1. monoclinic LiBe₄P₃ (space group Cm, monoclinic): HSE06 theoretical band gap 1.30 eV
2. orthorhombic Cs₃Ag₃Bi₂ (space group Cmcm, orthorhombic): HSE06 theoretical band gap 0.96 eV
3. cubic aluminum trifluoride: HSE06 theoretical band gap 10.12 eV [experiment: AlF3 (R-3c): band gap 11.0 eV (approximate value)]
4. tetragonal ErYO₂(SeO₄) (space group I4₁cd, tetragonal): r2SCAN+rVV10 (remark: 4f levels left out) theoretical band gap 3.43 eV
5. trigonal Pt₂TcO₆ (space group P3̄1m, trigonal): HSE06 theoretical band gap 2.09 eV
6. K8MnGa4Al3O16(OH)4 (space group P1): HSE06 theoretical band gap 1.86 eV
7. CaOs2O6 (space group Pnma): HSE06 theoretical band gap 1.62 eV
8. SbBSeS3 (space group P1): r2SCAN+rVV10 theoretical band gap 0.36 eV
9. monoclinic Ti₂CrCoAs₂ (space group P2₁/m, monoclinic): optB88-vdW theoretical band gap 0.00 eV
10. hexagonal ScNi₃H (space group P6₃/mmc, hexagonal): r2SCAN theoretical band gap 0.00 eV
11. rhombohedral Sb₂Po₂Se (space group R3̄m, rhombohedral): r2SCAN+D4 theoretical band gap 0.00 eV
12. tetragonal LaMgInTe₄ (space group I4̄, tetragonal): DD-r2SCANH with spin-orbit coupling theoretical band gap 1.70 eV
13. cubic ZrMnSb (space group F4̄3m, cubic): r2SCAN theoretical band gap 0.00 eV
14. calcite-type aluminum orthoborate (space group R3̄c, rhombohedral): HSE06 theoretical band gap 7.97 eV
15. trigonal Ni₂H(OH) (space group P3̄m1, trigonal): r2SCAN+rVV10 theoretical band gap 0.00 eV
16. monoclinic Mg₄(BH₄)(BO₃)₂F (space group P2₁/c, monoclinic): HSE06 theoretical band gap 5.66 eV